Simulation summary

AgCuCdGeSe3S (space group P1) / r2SCAN / E_f: -0.42 eV atom⁻¹
RbAlO2 (rubidium aluminate) (space group I-42d) / LDA / E_f: -2.94 eV atom⁻¹
BaSrGe (space group F-43m) / LDA / E_f: -0.49 eV atom⁻¹
InBiS4 (space group P2/c) / r2SCAN / E_f: -0.31 eV atom⁻¹
K2MgSnSe4 (space group I-4) / PBEsol / E_f: -0.95 eV atom⁻¹
Ca2GaSn (space group P4/mmm) / PET-OMat-S (machine-learned potential) / E_f: -0.53 eV atom⁻¹
2H delafossite AuAlO2 / GAM / E_f: -1.44 eV atom⁻¹
ordered Ga0.5Al0.5BN2 (space group R3m) / LDA (remark: doubtful: it includes the strain energy of another functional's geometry) / E_f: -1.28 eV atom⁻¹